Simulation summary

Q: What does SCAN+rVV10 give for BiCsSe₂ [R-3m]?
A: The calculated band-gap energy is 1.20 eV.

Q: What does optB88-vdW give for VNiBi [P6₃/mmc] (remark: not the ground state)?
A: The electronic DOS in a window of about ±0.4 eV centered on the Fermi energy is 1.074 states/eV per atom, the spin polarisation of the electronic states near the Fermi level is 16.66 % and the highest spin moment of any atom is 1.079 μ_B.

Q: What does MACE-MPA-0+D3(BJ) (machine-learned potential) give for LiLaSe2 [R-3m] (remark: without LO-TO splitting)?
A: The ω_max(Γ) is 257 cm^-1.

Task: estimate the BEEF-vdW result for WC [P6₃/mmc].
Answer: heat of formation 0.03 eV/atom
In experiments on WC (hexagonal, P-6m2), the formation enthalpy is -9.1 kcal/mol, or -0.197 eV/atom.

Q: What does HSEsol give for Ir₂Pt₂Cu₃ [C2/m]?
A: The calculated band-gap energy is 0.00 eV.

Q: What does PET-OMat-S (machine-learned potential) give for Pt₃Ir₂PdNi₆ [Pmm2]?
A: The compression modulus is 217 GPa.

Q: What does r²SCAN give for FeZn [P4/mmm]?
A: The calculated band-gap energy is 0.00 eV.

Q: What does HSEsol give for BaSbTe₂F [P4/mmm]?
A: The calculated band-gap energy is 0.00 eV.

Task: estimate the r²SCAN result for FeAu₈ [I4/mmm].
Answer: net magnetization 0.36 Bohr magnetons per atom

Q: What does HSE give for WSeBr₂I₂ [P1]?
A: The calculated direct band gap is 1.348 eV.

Task: estimate the r²SCAN result for SrVFeP₂ [I-4m2] (remark: doubtful).
Answer: volume per atom 18.5 Å3/atom

Q: What does SevenNet-l3i5 (machine-learned potential) give for Ta5VCoSb [Pmm2]?
A: The lowest zone-center optical phonon frequency (negative if imaginary) is 71.04 cm^-1.

Task: estimate the HSE12s result for AgZn₅ [P4/mmm] (remark: without LO-TO splitting).
Answer: ω_max(Γ) 165 cm^-1

Q: What does r²SCAN give for Al₂S₃ [Imm2]?
A: The conduction-band effective mass is 0.41 m_e.

Q: What does GGA-PBEsol give for Cu₂CoAlO₄ [P-3m1]?
A: The conduction-band effective mass is 1.26 m_e.

Task: estimate the SevenNet-l3i5 (machine-learned potential) result for TiNb₂ [Cmcm] (under biaxial strain of +2% in the (100) plane).
Answer: E(ε) − E(0) 4.552 meV/atom and mean biaxial stress (tension positive) 1.989 GPa